Q: What does r2SCAN+rVV10 give for orthorhombic V₂MoO₈(010) covered by L12 NbIr₃(110)?
A: The shortest distance across is 2.10 Å and the interface dipole is -2.04 eV.